DFT results

With r2SCAN+rVV10, we obtain for amorphous Se0.59Sb0.28Ga0.13 (remark: a learned potential made the glass) a density of 5.049 g/cm³, a Young's modulus of 23.0 GPa, a mean coordination of 2.77, a mean bond length of 2.567 Å and a formation energy of -0.329 eV/atom.